Calculated properties

Crystal & Case & Theory & Remark & Result \\
\hline
CH3CH2OH(ads) → CH3CHOH(ads) + H(ads) on Rh(111) at a CH2CHCH2 precoverage of 3.0 nm⁻² & 1.01 nm² cell & harmonic transition-state theory on r2SCAN+rVV10//rev-vdW-DF2 & the same calculation in rev-vdW-DF2 missed its lab check on clean surfaces' barriers; the slab's lower magnetic state isn't used & log10 of the forward rate coefficient in s⁻¹ at 200 °C 6.0; log10 of the forward rate coefficient in s⁻¹ at 300 °C 7.0; log10 of the forward rate coefficient in s⁻¹ at 400 °C 7.7; log10 of the reverse reaction rate per site in s⁻¹ at unit coverages and 300 °C 7.5 \\
decomposition of *Mo(CH2CHCH2)4 to *Mo(CH2CHCH2)3 and *CH2CHCH2 on NH-modified Mo(110) (NH coverage 9.1 nm⁻²) & 1.75 nm² cell & harmonic transition-state theory on optB88-vdW//rev-vdW-DF2 & the same calculation in rev-vdW-DF2 missed its lab check on clean surfaces' barriers; the layer rearranges into a higher form than its reference, and a lower one may exist; the layer has a lower arrangement that the search missed; may be too fast, as any rise to the separated fragments isn't counted & log10 of the forward rate coefficient in s⁻¹ at 200 °C 6.0; log10 of the forward rate coefficient in s⁻¹ at 300 °C 7.4; log10 of the forward rate coefficient in s⁻¹ at 400 °C 8.3 \\
reaction Ir(EtCp)(cod)* → Ir(cyclo[CCH2CH2CHCHCH2CH2CH])(EtCp)* + H* on Ir(211) precovered with 1.1 (EtCp) per nm² & 1.82 nm² cell, cod: 1,5-cyclooctadiene & harmonic transition-state theory on optB88-vdW//rev-vdW-DF2 & the same calculation in rev-vdW-DF2 missed its lab check on clean surfaces' barriers; the layer rearranges into a higher form than its reference, and a lower one may exist; an adsorbate's ring lies on the surface, and has nearly left its metal; the barrier may be far too high, as the path may not begin at the reactant's lowest pose; the search may have missed a lower arrangement of the layer; may be too fast, as any rise to the separated fragments isn't counted & log10 of the forward rate coefficient in s⁻¹ at 200 °C 4.6; log10 of the forward rate coefficient in s⁻¹ at 300 °C 6.1; log10 of the forward rate coefficient in s⁻¹ at 400 °C 7.1 \\
the reaction CH3OH* → CH2OH* + H* on Ru(10-15) precovered with 1.2 dmbd per nm² & 1.69 nm² cell, dmbd: 2,3-dimethylbutadiene & harmonic transition-state theory on r2SCAN+rVV10//rev-vdW-DF2 & the same calculation in rev-vdW-DF2 missed its lab check on clean surfaces' barriers & log10 of the forward rate coefficient in s⁻¹ at 200 °C 9.8; log10 of the forward rate coefficient in s⁻¹ at 300 °C 10.2; log10 of the forward rate coefficient in s⁻¹ at 400 °C 10.4; log10 of the reverse reaction rate per site in s⁻¹ at unit coverages and 300 °C 4.4 \\